Simulation summary

compound & symmetry & case & theory & result \\
\hline
MgScTa & #156 & - & hybrid DFT (HSE06) & min. optical phonon freq. at Γ (imag. as negative) 113.1 cm-1 \\
KYTe$_{2}$ & #164 & - & PET-OMat-S (machine-learned potential) & min. optical phonon freq. at Γ (imag. as negative) 76.36 cm-1; directionally averaged lattice thermal conductivity κ$_{L}$ at 300 K 2.212 W/m-K; 300 K lattice thermal conductivity (LTC) transverse to the c axis 2.705 W/m-K; lattice thermal conductivity in the c direction at 300 K 1.225 W/m-K; direction-averaged lattice contribution to the thermal conductivity at 300 K with every element isotopically pure 2.239 W/m-K \\
B2 TiRu & #221 & -4.5% uniaxial strain along [111] & DFT (r2SCAN) & min. optical phonon freq. at Γ (imag. as negative) 223.7 cm-1 \\
cesium ozonide (CsO$_{3}$) & #4 & on the lattice of RbO3 & DFT-PBEsol & min. optical phonon freq. at Γ (imag. as negative) -122.8 cm-1 \\